Computed values

With optB88-vdW on rev-vdW-DF2 geometries, we obtain for an ordered monolayer of the thiol C4H10S (R-SH → RS* + ½ H2, R = butyl) on clean tungsten (110) surface (4.72 molecules per nm², 1 per cell) (remark: not checked against measurements) a SAM formation energy per molecule vs the unfunctionalized surface and gas-phase precursor (negative if exothermic) of -2.68 eV.
Calculations on the Σ37 (750)[001] symmetric tilt grain boundary in fcc Rh with r2SCAN yield a distance from the center of the largest interstitial hole to the nearest nucleus of 2.13 Å.
Calculations on the product complex of the gas-phase reaction CoCp2 + Si(OH)(NH2)3 → Co(OSi(NH2)3)Cp + CpH (doublet; second reactant: a molecular model of a silanol on nitride; surface modeled: silicon nitride) with ωB97M-V//ωB97X-D3(BJ) (remark: not checked against measurements) yield an enthalpy minus the summed enthalpies of the isolated reactants, all at 298 K of 29.2 kJ/mol.
With r²SCAN+rVV10, we obtain for zinc blende Al0.75Sc0.25N with In on 12.5% of the cation sites (stress-free, one quasi-random Al30Sc12In6N48 cell) an ECN(N) of 3.8 and an average bond length l_av of N of 1.959 Å.
Calculations on an antiparallel bilayer of WSi2N4 in AbBcBbA CbBaBbC stacking (sites lettered from the bottom, anions in capitals) with rev-vdW-DF2 (remark: not checked against measurements) yield a VBM energy with the top-side vacuum level set to zero of -5.321 eV and an E_CBM − E_vac (top side) of -3.276 eV.
Calculations on an unsupported 6-cation-layer (100) slab cleaved from ferroelectric o-ZrO2 (Pca21) (polar axis c, 1×2 cell, bare, doped with 1 Ge for Zr per 51 Å² cell, dopants in the outermost cation layer) with one-shot HSE06 on r²SCAN+rVV10 orbitals and geometries (remark: not checked against measurements; the k-mesh can miss a band edge) yield an ionization energy (IE) on the side nearer the dopant atoms of 8.32 eV, an ionization potential on the side away from the dopants of 8.35 eV, an EA (surface nearest the dopants) of 3.09 eV, a far-side electron affinity of 3.12 eV and a calculated band-gap energy (counting any surface states) of 5.23 eV.
Calculations on a stack of Al2SiO5 on GaN(0001) (interface 2, the N face, (000-1), of GaN against Al2SiO5) with TASK (remark: one small model of the interface; the same calculation in HSE06 missed its lab check) yield a VBO (VBM of GaN minus VBM of amorphous Al2SiO5) of 0.77 eV and a CBO, CBM of a-Al2SiO5 minus CBM of GaN of 2.64 eV.
Calculations on an atomic O adsorbate on the (0001)-oriented surface of ruthenium metal (Ru) (space group P63/mmc) (unreconstructed, with the A step (close-packed, with a square microfacet), on the vicinal (01-19) surface with terraces 10.5 Å wide on average, between A and B steps in turn, one O per 8.1 Å of step, with O at the step, in an hcp hollow, bonded to 2 Ru of the step's edge and 1 Ru of the terrace) with r²SCAN+rVV10 on rescaled PBEsol geometries (remark: not checked against measurements) yield a relative energy ΔE with respect to the most favorable terrace site of -0.04 eV.
With dielectric-dependent range-separated hybrid r²SCAN, we obtain for substitutional Bi on the Cl site in freestanding BiOCl monolayer (remark: such values missed their lab check) an ε(0/1-) − E_v of 3.14 eV, an E_c − ε(0/1-) of 1.79 eV, a (0/-1) charge transition level relative to the vacuum level of -5.66 eV, an ε(1-/2-) − E_v of 3.48 eV, an E_c − ε(1-/2-) of 1.46 eV and a (-1/-2) charge transition level relative to the vacuum level of -5.33 eV.
Calculations on the aqueous cleavage of the Si-P bond of SiH2(OH)-PH2 (a cluster model of phosphorus-doped silicon) by HF (3 further explicit waters, etchant at 1 mol/L, associative path) with DLPNO-CCSD(T)/CBS//B3LYP-D4 plus ωB97M-V/SMD solvation (remark: this method missed its lab check; the change with temperature is unreliable) yield a log10(k_Eyring/s⁻¹) per bond at 80 °C with 1 mol/L etchant of 1.4.
With LAK + Boltzmann transport with a constant relaxation time, we obtain for B2 AlPd (r2SCAN structure) (remark: the same calculation in r2SCAN missed its lab check on Hall coefficients for a constant mean free path) a low-field Hall coefficient R_0 at T = 295 K of 0.475 ×10⁻¹⁰ m³/C.
Calculations on the reaction MoO2I2(g) + 2 SiH4(g) → Mo(s) + 2 SiO(g) + 3 H2(g) + 2 HI(g) with r²SCAN+rVV10//rev-vdW-DF2 (remark: this method missed its lab check, putting depositions too far uphill) yield an electronic contribution to the reaction energy of 3.92 eV, a free energy of reaction, ΔG_r, at 200 °C and a partial pressure of 1 bar for each gas of 1.27 eV, a free energy of reaction, ΔG_r, at 300 °C and a partial pressure of 1 bar for each gas of 0.77 eV and a free energy of reaction, ΔG_r, at 400 °C and a partial pressure of 1 bar for each gas of 0.26 eV.
Calculations on polar orthorhombic (Pca21) Hf0.5Zr0.5O2 with In on 12.5% of the cation sites and compensating vacancies on 3.12% of the O sites (stress-free, one quasi-random Hf14Zr14In4O62 cell, lowest unconstrained path found for polarization reversal in 32 formula units) with r²SCAN+rVV10 yield a transition-state volume per cation of 33.70 Å³ and a calculated band-gap energy (at the transition state) of 3.95 eV.
With r²SCAN+rVV10, we obtain for the reaction O-AlEt2* + H2O + H2O → O-AlEt(OH)* + C2H6 + H2O (co-reactant's ligand exchange; following O-H* + AlEt3 → O-AlEt2* + C2H6; the grafted Al is bonded to one O and one OH of the surface) on hydroxylated (101) surface of α-cristobalite SiO2, 4.9 OH nm⁻², all single silanols (1.63 nm² cell) (remark: this method missed its lab check on barriers) an energy barrier measured from the adsorbed state of 0.67 eV, a ΔE‡ measured from the infinitely separated reactants of -0.89 eV, a backward barrier from the adsorbed products of 2.32 eV and an overall barrier height, largest energy difference between any state and a later, higher one, counting desorption of 1.26 eV.
Calculations on the H_As defect in zinc-blende gallium(III) arsenide (space group F-43m) (charge +2, H relaxed off the site, no free-carrier scattering, 1e20 defects/cm³) with PBEsol (partly with r²SCAN force constants) + T-matrix and Boltzmann transport (remark: the same calculation in r2SCAN missed its lab check on dopants that give free carriers; rough, as an atom is too loosely held to be harmonic) yield a mean rate of pure mass-difference scattering of phonons by defects at 0.5 THz of 0.015 ns⁻¹, a mean rate of pure mass-difference scattering of phonons by defects at 1 THz of 0.25 ns⁻¹, a mean rate of pure mass-difference scattering of phonons by defects at 1.5 THz of 1.5 ns⁻¹, a mean rate of pure mass-difference scattering of phonons by defects at 2 THz of 7.2 ns⁻¹, a mean rate of pure mass-difference scattering of phonons by defects at 3 THz of 32 ns⁻¹ and a mean rate of pure mass-difference scattering of phonons by defects at 4 THz of 10 ns⁻¹.
Calculations on the first transition state in the aqueous cleavage of the Si-N bond of SiH2(NH2)-NHSiH3 (a cluster model of hydrogen-rich nitride or polysilazane) by H3PO4 (3 further explicit waters, etchant at 1 mol/L, associative path; at this point: Si-O forms) with ωB97M-V/SMD//B3LYP-D4 yield a bond order (Wiberg) of the Si–N linkage to the departing fragment of 0.87, an IAO atomic charge at the Si centre of 1.24 e, an IAO-derived partial atomic charge on the N being displaced of -1.16 e and a Wiberg index of the developing Si···O bond of 0.20.
With r²SCAN+rVV10, we obtain for the etch step Cl2(g) → Cl (on a further Si) + Cl (on the site's own Si and its neighbour Si), with the surface's Si-Si (the named bond) parted (the first reaction of Cl2 near the Si-Si dimer bond of (*Si)2(*SiH)SiCl) on (2×1) Si(100) with H on every dimer atom, one each (1.18 nm² cell) (remark: not checked against measurements) a reactant adsorption energy before reaction (negative means binding) of -0.26 eV and a ΔE from the separated reactants to the product of -1.66 eV.
Calculations on Y-doped tetragonal (P42/nmc) HfO2 with Y on 18.8% of cation sites and compensating vacancies on 4.69% of O sites (stress-free, one quasi-random Hf26Y6O61 cell) with r²SCAN+rVV10 (remark: not checked against measurements; the tetragonal cell is distorted, and is tetragonal only on average; nearer to cubic than to tetragonal) yield a Hill-averaged bulk modulus of 207 GPa and a Hill shear modulus, G_H of 83 GPa.
Calculations on the reaction Si-H + NH3 → Si-NH2 + H2 of one molecule with one Si-H bond in amorphous silicon nitride with 20 at.% incorporated H (SiN:H, simulated as Si44N62H26) (at one 1.48 Å bond picked for a low transition state, with the attacked Si bonded to H at 1.48, N at 1.78, N at 1.81 and N at 1.82 Å, and the leaving H to 1 Si, before the molecule comes) with r²SCAN+rVV10 (remark: the glass is a bond-switching model) yield a q_Bader(attacked Si) of 2.96 e and an AIM charge on the departing hydrogen atom of -0.66 e.
Calculations on BMe3 adsorbed on bare TiN(100) (coverage 0.86 per nm², intact) with r²SCAN+rVV10 yield a surface deformation energy of 0.19 eV, an adsorbate distortion energy of 1.69 eV, an interaction energy (E_int) of the distorted fragments, adsorbate and surface of -2.92 eV and an E_c^nl contribution to E_ads of -0.49 eV.
With PBEsol ΔSCF on r²SCAN+rVV10 geometries, we obtain for a C atom (bonded to 2 H, O and C; one of 5 alike) of gaseous pentaethoxotantalum (Ta(OEt)5) (isolated molecule) (remark: its lab check passed, but lacked some of these elements) a C 1s binding energy (referenced to the vacuum level, calibrated to one measured line) of 291.67 eV and a ΔE_B(C 1s) relative to C bound to 4 H in CH4(g) of 0.83 eV.
With PBEsol with a finer k-mesh on r²SCAN+rVV10 geometries, we obtain for ferroelectric t-PbTiO3(001) (P4mm) between (001)-oriented platinum plates with no voltage across them (17 cation planes thick, ending in PbO, at -1% biaxial strain, fcc Pt strained to fit the film, abrupt single-domain model) (remark: the same calculation in HSE06 missed its lab check) an electron barrier Φ_e at the interface with negative bound polarization charge of 1.22 eV, an electron barrier height for polarization directed toward the interface of 0.81 eV, a hole Schottky barrier height with polarization pointing away from the interface of 0.48 eV and a hole barrier height for polarization directed toward the interface of 0.89 eV.
With CCSD(T)//PBE0-D3(BJ), we obtain for the gas-phase reaction CH3NHCN → CH2NCN + H2 (remark: not checked against measurements) a Δ_rH(298 K) of 119.4 kJ/mol.
Calculations on oxygen interstitial defect in a-Ga-Zn-O, Ga/Zn = 5/1 (at a site where it rests at charge 0 as a peroxide ion, with O bonded to Ga at 1.90 Å, Ga at 2.23 Å, Zn at 2.36 Å, and O bonded to Ga at 1.96 Å, Ga at 2.08 Å) with HISS (remark: a learned potential made the glass; not checked against measurements, and a related check on crystals missed; one site in one model) yield an E_c − ε(0/2-) of 2.27 eV and an ε(0/2-) − E_v of 2.37 eV.